{"formula": "CaSiSeO₆", "sg": "P312", "case": "in the CaGeSeO₆ lattice", "xc": "r²SCAN", "lowest optical phonon frequency at Γ (imaginary shown as negative) [cm⁻¹]": 177.5, "mean clamped-ion dielectric constant": 3.379, "n_avg (long-wavelength limit, mean over directions)": 1.838, "refractive index difference ne − no": -0.198}
{"formula": "HfCoGe2", "sg": "P4/nmm", "xc": "GGA-PBEsol", "remark": "without LO-TO splitting", "highest Γ-point phonon frequency [cm⁻¹]": 310}
{"formula": "rock-salt titanium nitride", "sg": "Fm-3m", "case": "(111) in-plane biaxial strain of -2%", "xc": "SCAN+rVV10", "electronic density of states near the Fermi level (within about 0.2 eV) [states/eV per atom]": 0.387, "average Fermi velocity [10⁵ m/s]": 7.549, "E(ε) − E(0) [meV/atom]": 12.67, "average in-plane stress (tensile positive) [GPa]": -12.34}
{"formula": "Ga₂SiTe", "sg": "I-42d", "xc": "r2SCAN+rVV10", "calculated energy gap [eV]": 1.1}
{"formula": "Mg2Sb3As", "sg": "C2", "xc": "HSE", "highest Γ-point phonon frequency of the simulation cell [cm⁻¹]": 266.7, "excess enthalpy over a mechanical mixture of I4122 MgAs₂ and I4122 MgSb₂ [meV/atom]": 6.537}
{"formula": "GaAlBN₃", "sg": "Imm2", "xc": "r²SCAN", "formation energy from the elements [eV atom⁻¹]": -0.9}
{"formula": "Ti4ZnInO2", "sg": "P-6m2", "case": "+2.4% biaxial strain in the (10-10) plane, other dimensions held", "xc": "PET-OMAD-S (machine-learned potential)", "E(ε) − E(0) [meV/atom]": 14.84, "average in-plane stress (tensile positive) [GPa]": 6.824}
{"formula": "In₄GaBSb₆", "sg": "C222", "xc": "r²SCAN", "formation energy from the elements [eV atom⁻¹]": 0.0}
{"formula": "VFeSb", "sg": "P6₃/mmc", "xc": "WC", "remark": "doubtful", "spin polarisation in the vicinity of the Fermi level [%]": 14.66, "maximum spin magnetic moment on a single atom [μB]": 0.456}
{"formula": "HfTi₃Zr₄N₂", "sg": "Fmmm", "xc": "HSE12", "electronic density of states near the Fermi level (within about 0.4 eV) [states/eV per atom]": 0.605, "excess enthalpy over a mechanical mixture of P4/mmm Hf₂Zr₂N and P4/mmm Ti₂Zr₂N [meV/atom]": 7.218}
{"formula": "BaSrRhNiO₆", "sg": "F-43m", "xc": "HSE", "formation energy from the elements [eV atom⁻¹]": -1.6}
{"formula": "Mg₈Sr₃Er", "sg": "P-4m2", "xc": "PET-OMat-S (machine-learned potential)", "formation energy from the elements [eV atom⁻¹]": -0.1}